First-principles data

Compound; System; Theory; Remark; Wave number (harmonic) [cm-1]
α-cristobalite SiO2(101) slab bearing 4.9 single silanols (≡Si-OH) per square nanometer of surface; "band of the Hf-O stretch of O bonded to Hf and Zn (mixed with the motion of the slab's own bonds; one mode per cell) at the reacting site after the step Hf-O-H* + ZnEt2 → Hf-O-ZnEt* + C2H6 (earlier: HfCl4 binds at O-H and loses Cl as HCl, then H2O replaces the grafted group's Cl with OH, releasing HCl (three times)), computational cell 1.6 nm² in area"; r2SCAN+rVV10; "such values missed their lab check in r2SCAN+rVV10; the product may have lower forms; less sure, as it couples to atoms that were held"; 672